DFT results

Compound	Case	Functional	Remark	Result
amorphous SiO2 with 4.1×10¹⁴ OH/cm²	reaction [C2H3O2]* + Ru(acac)3 → acac* + [C2H3O2]Ru(acac)2 (Ru(acac)3 = tris(acetylacetonato)ruthenium) at a full inhibitor layer of acetic acid (bound by AcOH + OH* → C2H3O2* + H2O; 3.4 per nm²), less one molecule per cell,, 1.45 nm² cell	rev-vdW-DF2//r2SCAN+rVV10	not checked against measurements; crowded by its periodic images; one patch of a glass that a learned potential made; the slab has a lower form	transition-state energy relative to the adsorbed state 2.23 eV
amorphous Si3N4 with 4.3 NH2 and 4.3 NH per nm²	reaction N-H* + SiH3Cl → N-SiH3* + HCl, 1.16 nm² cell	rev-vdW-DF2//r2SCAN+rVV10	r2SCAN+rVV10 missed its lab check on barriers; its edge-sharing tetrahedra may be unusually reactive; one patch of a glass that a learned potential made; the slab has a lower form	transition-state energy relative to the adsorbed state 0.66 eV; apparent activation energy relative to the separated reactants -0.15 eV
hydrogen-covered silicon (111) surface	reaction SiH4(g) + H* → SiH3* + H2(g) (exchange with a surface group; the molecule's Si atom gives one of its own H atoms to the leaving group, and takes the surface's) at a surface Si atom, 1.15 nm² cell	ωB97M-V//r2SCAN+rVV10 with a CCSD(T) cluster correction	not checked against measurements	forward reaction barrier from the adsorbed state 2.57 eV; TS energy vs. separated reactants 2.40 eV; activation energy of the reverse reaction starting from the adsorbed products 2.61 eV; energetic span δE, max(Ej − Ei) with state j after state i, desorption included 2.57 eV
otherwise H-saturated Si(001)(2×1)	reaction I* + H* → HI(g) (recombinative desorption) at the two atoms of one dimer (Ge-I and Ge-H), 2.36 nm² cell	rev-vdW-DF2//r2SCAN+rVV10	r2SCAN+rVV10 missed its lab check on barriers; a lower path may exist; a spin crossing wasn't calculated	activation barrier 2.20 eV; barrier for the back reaction out of an intermediate 0.30 eV; energetic span δE, max(Ej − Ei) with state j after state i, desorption included 2.23 eV
Mo(C6H6)* on a-Al2O3 (7.2 OH/nm², formed via Mo(C6H6)2 → Mo(C6H6)* + C6H6)	reaction Mo(C6H6)* + H2 → Mo(H2)* + C6H6 (with the co-reactant's H-H bond parted), 1.11 nm² cell	optB88-vdW//r2SCAN+rVV10	not checked against measurements; a higher saddle may lie on the way; a lower path may exist; a spin crossing wasn't calculated; one patch of a glass that a learned potential made; the precursor's own reaction is doubtful; the products lie above the transition state; the slab has a lower form	transition-state energy relative to the adsorbed state 0.52 eV; apparent activation energy relative to the separated reactants 0.22 eV
otherwise H-covered Ge(001)-(2×1) with an in-plane strain of −1.5%	reaction Cl* + H* → HCl(g) (recombinative desorption; both atoms leave one Ge atom) with both atoms from the first of two neighbouring top atoms that aren't dimerised (GeH-Cl and GeH-H), 2.48 nm² cell	ωB97M-V//r2SCAN+rVV10	r2SCAN+rVV10 missed its lab check on barriers	activation barrier 2.19 eV; activation energy of the reverse reaction starting from the adsorbed products 0.75 eV
clean monoclinic HfO2(-111)	reaction HfCl3* → HfCl2* + Cl* (further dissociation; following HfCl4 → HfCl3* + Cl*; the grafted Hf is bonded to two O of the surface), 1.31 nm² cell	r2SCAN+rVV10	not checked against measurements	energy barrier measured from the start of the path 0.56 eV; Ea,rev 0.11 eV; overall reaction barrier, maximum energy rise from any state to a subsequent state 0.56 eV
hydroxylated bixbyite In2O3(111) (3.4 bridging OH nm⁻²)	reaction O-H* + SiH(NMe2)3 → O-SiH(NMe2)2* + HNMe2 (first ligand exchange), 1.78 nm² cell	HSE06-D3(BJ)//r2SCAN+rVV10	r2SCAN+rVV10 missed its lab check on barriers	forward reaction barrier from the adsorbed state 0.47 eV; TS energy vs. separated reactants -0.74 eV; activation energy of the reverse reaction starting from the adsorbed products 1.39 eV; energetic span δE, max(Ej − Ei) with state j after state i, desorption included 0.49 eV
W (110), bare	reaction H2 → H* + H*, 1.13 nm² cell	optB88-vdW//r2SCAN+rVV10	r2SCAN+rVV10 missed its lab check on barriers; the adsorbed molecule has a nearly broken bond	transition-state energy relative to the adsorbed state 0.05 eV
bare rutile SnO2(110)	ligand transfer O* + Hacac → O-H* + acac*, which hands acac to a top Sn atom (originally bonded to 5 O), 1.29 nm² cell	r2SCAN+rVV10	not checked against measurements; a higher saddle may lie on the way; no saddle was found; sensitive to the slab's thickness; the barrier from the intact adsorbed state is unknown	energy barrier from the start of the reaction path 0.00 eV
Cu (100), bare	reaction MoF6 → MoF5* + F*, 1.01 nm² cell	optB88-vdW//r2SCAN+rVV10	r2SCAN+rVV10 missed its lab check on barriers	transition-state energy relative to the adsorbed state 1.13 eV; apparent activation energy relative to the separated reactants -0.22 eV